Computed values

amorphous indium gallium zinc oxide with an atomic ratio of In:Ga:Zn = 2:1:2, O atom (bonded to 1 In, 1 Ga and 2 Zn at 1.84 to 2.34 Å), melt-quench model no. 3, without defects by r²SCAN with semicore states (remark: such values missed their lab check; a learned potential made the glass) => quadrupole coupling C_Q of ¹⁷O 3.92 MHz
the aqueous oxidation of the Si-Si bond of Si(OH)-Si at a corner of a ten-atom cage cut from silicon and capped with H, as on a (111) face (a cluster model of silicon) by peracetic acid, 3 further explicit waters, etchant at 1 mol/L, multistep oxidation by ωB97M-V/SMD//B3LYP-D4 (remark: this method missed its lab check) => gas-phase electronic part of the Gibbs energy barrier at 25 °C 19.8 kJ/mol, continuum solvation part of the Gibbs energy barrier at 25 °C 5.0 kJ/mol, zero-point part of the Gibbs energy barrier at 25 °C 3.6 kJ/mol, thermal enthalpy part of the Gibbs energy barrier at 25 °C -1.9 kJ/mol, entropic (-TΔS) part of the Gibbs energy barrier at 25 °C 62.3 kJ/mol
alpha-quartz silica (#154), Cᵢ, +1 charge state, S = 1/2, symmetry close to C1 by r²SCAN on HSE06 geometries (remark: a lower, rearranged state exists) => net spin on all the C atoms 0.21 electrons, net spin on all the O atoms 0.59 electrons, net spin on all the Si atoms 0.20 electrons
Al interstitial in a-TeO₂, defect charge +3, ensemble average over cells by r2SCAN (remark: a learned potential made the glass) => Bader charge of Al (at the start of migration) 2.58 e, net spin moment (at the start of migration) 0 μB, distance from Al to its nearest atom (at the start of migration) 1.76 Å, strain energy of the glass (at the start of migration) 5.55 eV